We ran PBEsol on Co impurity at the Σ19 (331)/[11̄0] symmetric tilt boundary of fcc Cu (0.9 solute atoms per nm²) (remark: the same calculation in r2SCAN missed its lab check; the solute's site lies off the boundary plane) and found that its segregation energy at the most stable site, relative to the most stable site in bulk Cu (negative = bound) is 0.04 eV.